DFT results

Li4CaP2 (space group R-3m); r2SCANh; calculated minimum direct band gap 2.98 eV; density 1.86 g/cm3; E_compound − E_competing phases 4 meV per atom
Sb2OF8 (space group C2/c); HSE06; calculated minimum direct band gap 4.95 eV
Al10Sn2O19 (space group Cmc21); HSE06; calculated minimum direct band gap 3.50 eV; calculated E_g (with SOC) 3.44 eV; density 3.72 g/cm3; E_compound − E_competing phases 100 meV per atom
Mg4GeSi (space group R-3m); HSE06; calculated minimum direct band gap 1.32 eV; calculated E_g (with SOC) 0.48 eV